First-principles data

Q: What does MACE-MPA-0+D3(BJ) (machine-learned potential) give for Ca2C4N4SeS3 [P1] (remark: doubtful: the cell and its end members may not have kept one structure)?
A: The mixing energy relative to CaC2N2S2 and CaC2N2Se2 in the C2/c structure is 4.229 meV per atom.